Simulation summary

[r2SCAN+SOC] B3N2As (P3m1), neutral N interstitial, 48-atom cell, from the pure elements (remark: doubtful: it includes the strain energy of another functional's geometry): energy of formation = 1.9 eV
[DFT (PBEsol)] CSiV3 (No. 62), neutral Va_{C}, 40-atom supercell, referenced to the pure elements: energy of formation = 2.1 eV
[PBEsol+D3(BJ)] MgO6Zn5 (No. 115), neutral H_{i}, 48-atom supercell, referenced to the pure elements (remark: doubtful: it includes the strain energy of another functional's geometry): energy of formation = 1.0 eV
[r2SCAN+rVV10] Bi2MnO6Zn (No. 146), neutral O_{i}, 30-atom supercell, referenced to the pure elements (remark: doubtful: it includes the strain energy of another functional's geometry): energy of formation = 1.0 eV
[hybrid DFT (HSE06)] Ca3O6Ta (No. 148), neutral Vac_{Ta} (site 2 of 2), 40-atom supercell, referenced to the pure elements (remark: doubtful: it includes the strain energy of another functional's geometry): energy of formation = 9.6 eV
[PET-OMAD-S (machine-learned potential)] Te2Y (No. 129), neutral Te_{Y}, in the yttrium-rich limit, using a cell of 24 atoms (remark: doubtful: the cell's symmetry or starting geometry may have kept it from a lower structure): energy of formation = 6.5 eV
[PET-OMAD-S (machine-learned potential)] Sc3Ru4Si (P4/mmm), neutral Sc vacancy (14-fold site), 32-atom cell, from the pure elements: energy of formation = 4.7 eV
[DFT (PBEsol)] Cu2In2NiRhZr2 (No. 115), neutral Vac_{Zr}, 32-atom supercell, referenced to the pure elements: energy of formation = 2.0 eV
[r2SCAN+SOC] MoNbPt14 (No. 123), neutral Vac_{Pt} (site 5 of 5), 32-atom supercell, referenced to the pure elements (remark: doubtful: it includes the strain energy of another functional's geometry): energy of formation = 1.3 eV
[DFT (r2SCAN)] BaMgAuAg (R3m), neutral Mg vacancy, 32-atom cell, from the pure elements: energy of formation = 1.1 eV
[DFT (PBEsol)] AlBaPdZn (No. 160), neutral Zn_{Al}, 32-atom supercell, referenced to the pure elements: energy of formation = 0.3 eV
[hybrid DFT (HSE06)] MoRuTi2 (No. 123), neutral Vac_{Ti}, 32-atom supercell, referenced to the pure elements (remark: doubtful: it includes the strain energy of another functional's geometry): energy of formation = 3.7 eV
[DFT (LDA)] Co3Ge8Ni (No. 5), neutral Vac_{Ge} (site 2 of 4), 36-atom supercell, referenced to the pure elements (remark: doubtful: it includes the strain energy of another functional's geometry): energy of formation = 2.0 eV
[r2SCAN+SOC] AlMo6Pt (No. 115), neutral Al_{Pt}, 32-atom supercell, referenced to the pure elements (remark: doubtful: it includes the strain energy of another functional's geometry): energy of formation = -0.6 eV
[DFT (PBEsol)] Sr3Au2Sn2 (C2/m), neutral Sn vacancy, 28-atom cell, from the pure elements: energy of formation = 1.5 eV
[SCAN] GePd5RuSi2 (No. 38), neutral Ge_{Pd} (site 3 of 3), 36-atom supercell, referenced to the pure elements (remark: doubtful: it includes the strain energy of another functional's geometry): energy of formation = 0.3 eV